Formula	Space group	Method	Result
BaSn3O4	P-62c	DFT (r2SCAN)	weighted surface energy of the Wulff shape 0.46 J m⁻²; degree of flatness of the equilibrium particle shape 1; elongation of the equilibrium morphology 1.62; Wulff shape sphericity Ψ 0.88; E_f of a 5 nm nanoparticle -1.780 eV/atom
SrPdGa3	Cmcm	DFT (LDA)	weighted surface energy of the Wulff shape 1.12 J m⁻²; surface area fraction of the dominant form on the equilibrium crystal shape 27 %; degree of flatness of the equilibrium particle shape 1.006; elongation of the equilibrium morphology 1.01; Wulff shape sphericity Ψ 0.95; E_f of a 5 nm nanoparticle -0.496 eV/atom
Hf3N4Sc2	#12	DFT (r2SCAN)	weighted surface energy of the Wulff shape 1.608 J m⁻²; surface area fraction of the dominant form on the equilibrium crystal shape 64 %; degree of flatness of the equilibrium particle shape 1.02; elongation of the equilibrium morphology 1.07; Wulff shape sphericity Ψ 0.82; E_f of a 5 nm nanoparticle -1.638 eV/atom
B2FeMn	#26	DFT (r2SCAN)	weighted surface energy of the Wulff shape 2.44 J m⁻²; surface area fraction of the dominant form on the equilibrium crystal shape 32 %; degree of flatness of the equilibrium particle shape 1.07; elongation of the equilibrium morphology 1.071; Wulff shape sphericity Ψ 0.93; E_f of a 5 nm nanoparticle -0.206 eV/atom